{"compound": "gas-phase dissociative ionization e⁻ + Pt(MeCp)HMe2 → Pt(MeCp)HMe⁺ + CH3 + 2 e⁻", "method": "r²SCAN-D4//ωB97X-D3(BJ)", "remark": "not checked against measurements", "thermochemical threshold at 0 K [eV]": 8.97}
{"compound": "gaseous VO(NH2)2", "system": "name: diamidooxovanadium", "method": "binary-encounter-Bethe (BEB) theory on G0W0 levels//ωB97X-D3(BJ)", "remark": "not checked against measurements", "Maxwellian-averaged ionization rate coefficient at an electron temperature of 2 eV [m³/s]": 3.1e-16, "Maxwellian-averaged ionization rate coefficient at an electron temperature of 3 eV [m³/s]": 2.4e-15, "Maxwellian-averaged ionization rate coefficient at an electron temperature of 5 eV [m³/s]": 1.5e-14, "Maxwellian-averaged ionization rate coefficient at an electron temperature of 10 eV [m³/s]": 7.6e-14}
{"compound": "ZnGaInO4", "space_group": "P2/m, no. 10", "system": "complex of a fluorine interstitial defect and a fluorine dopant on an oxygen site (F_i–F_O), ordered-cation model, O site with local environment Ga×2, Zn×2, mean 1.99 Å, N↑ − N↓ equivalent to 1 μB at q = +1 and 0 μB at q = 0", "method": "HSE06 + one-dimensional multiphonon theory", "remark": "from an extrapolated curve; such values missed their lab check badly, and real capture can be far faster", "direct non-radiative multiphonon capture cross-section for holes at 300 K, defect initially in charge state 0 [cm²]": 9.5e-16, "direct non-radiative multiphonon capture cross-section for holes at 150 K, defect initially in charge state 0 [cm²]": 3.4e-16, "direct non-radiative multiphonon capture cross-section for holes at 450 K, defect initially in charge state 0 [cm²]": 1.6e-15, "nonradiative hole capture coefficient at 300 K, direct multiphonon emission, for a centre initially in charge state 0 [cm³/s]": 7.7e-09, "thermal activation energy of σp near 300 K, hole capture by the defect in charge state 0 [eV]": 0.04}
{"compound": "a-CaMgSi2O6", "system": "one Ar atom, at one cell's bottleneck, in a ring of 1 Ca, 2 Mg, 3 Si and 6 O atoms, centred 1.12 Å from the nearest atom of the undisturbed glass, closest contact Ar to O 2.60 Å, at the transition state", "method": "r²SCAN+rVV10", "remark": "a learned potential made the glass; bonds of the glass change", "guest harm. vib. freq. (highest, glass fixed) [cm^-1]": 240, "rigid-host harmonic frequency ω of guest mode 2 (in descending order of frequency) [cm^-1]": 190}
{"compound": "amorphous In-Zn oxide (In:Zn = 1:2)", "system": "O atom (bonded to 1 In and 2 Zn; to 2 In and 2 Zn without the defect; 3.00 Å from the defect) at an O vacancy holding one H (charge -1; as H on metal; the missing O was bonded to 4 Zn; nearest metals Zn at 1.7 Å, Zn at 1.7 Å, Zn at 1.9 Å, Zn at 2.3 Å and Zn at 3.2 Å)", "method": "LAK on r²SCAN geometries", "remark": "such values missed their lab check; a learned potential made the glass; it may ionize in a larger cell; metals trap two of the electrons, and in HSE06 such forms are almost never as stable as charge +1", "C_Q(¹⁷O) [MHz]": -2.39}
{"compound": "tetragonal (P42/nmc) Hf0.5Zr0.5O2 with Cr on 18.8% of the cation sites and compensating vacancies on 4.69% of the O sites", "system": "stress-free, one quasi-random Hf13Zr13Cr6O61 cell", "method": "DFT-PBEsol", "remark": "the same calculation in r2SCAN+rVV10 missed its lab check; the tetragonal cell is distorted, and is tetragonal only on average; an electronic state is unsure", "ΔE vs. Pca2_1 [meV per formula unit]": 1.5}
{"compound": "SiH(CH3)3* → SiH(CH3)2* + CH3* on Ir(111) precovered with 11.6 F atoms/nm²", "system": "surface cell area 1.03 nm²", "method": "harmonic transition-state theory on RPBE//rev-vdW-DF2", "remark": "an adsorbed state may be short-lived; only an estimate, as no saddle converged; may be too fast, as any rise to the separated fragments isn't counted", "log10 of the forward rate constant in s⁻¹ at 200 °C": -2.9, "log10 of the forward rate constant in s⁻¹ at 300 °C": -0.5, "log10 of the forward rate constant in s⁻¹ at 400 °C": 1.2}
{"compound": "gaseous Cu(thd)", "system": "name: (2,2,6,6-tetramethyl-3,5-heptanedionato)copper", "method": "G0W0@ωB97X-D3(BJ)//ωB97X-D3(BJ)", "remark": "not checked against measurements", "IE of occupied level 13, numbered from the top with degenerate levels merged [eV]": 13.0, "IE of occupied level 14, numbered from the top with degenerate levels merged [eV]": 13.5, "IE of occupied level 15, numbered from the top with degenerate levels merged [eV]": 13.6, "IE of occupied level 16, numbered from the top with degenerate levels merged [eV]": 14.1, "IE of occupied level 17, numbered from the top with degenerate levels merged [eV]": 14.7, "IE of occupied level 18, numbered from the top with degenerate levels merged [eV]": 15.0}
{"compound": "interface model 3 of SiO2 on Si(001)", "system": "Si dangling bond (backed by three Si, a model of the Pb1 centre) near the interface, 1.0 Å into the Si from interface 1, total charge 0, reaction: Si-H → H in one of that atom's back bonds", "method": "r²SCAN + harmonic transition-state theory", "remark": "one path at one site in one model; only H's modes are counted, with one too many at the saddle; no tunnelling; the same calculation in HSE06 missed its lab check", "forward-rate isotope ratio, H over D, at T = 125 °C": 1.2, "forward-rate isotope ratio, H over D, at T = 400 °C": 1.1}
{"compound": "sulfur interfacial diffusion at the coincidence-lattice interface of Ir(111) against O-terminated SiO2 α-quartz (0001)", "system": "13:4 surface unit cells, twist angle 13.9°, in-plane strain in SiO2 of -0.4% and -0.4%", "method": "DFT-PBEsol", "remark": "the same calculation in r2SCAN missed its lab check; an idealized interface", "Arrhenius activation energy for diffusion along [-101], including any point-defect formation term [eV]": 1.35, "Arrhenius activation energy for diffusion along [1-21], including any point-defect formation term [eV]": 1.35, "activation energy difference relative to bulk diffusion, along the easiest direction [eV]": -1.67, "activation enthalpy of s·δ·Dgb relative to volume diffusion, lowest-energy direction [eV]": -4.53}
{"compound": "3C-SiC", "space_group": "F-43m", "system": "K on C's site, charge +3", "method": "HSE06 (partly with r²SCAN force constants) + T-matrix", "remark": "not checked against measurements; the defect's scattering is probably a little low; a charged defect's resonance can depend on the cell's size; from a small supercell, whose images affect the defect strongly", "ν_res, lowest resonant scattering frequency of phonons, sharp or broad, from phase shifts [THz]": 3.3}
{"compound": "galena (PbS)", "system": "calcium dopant on a lead site (Ca_Pb), atoms exchanged with reservoirs of the pure elements", "method": "r²SCAN+rVV10 with HSE06 band edges", "remark": "not checked against measurements", "midgap formation energy [eV]": -3.50, "most stable charge state with the Fermi level at midgap [e]": 0.00}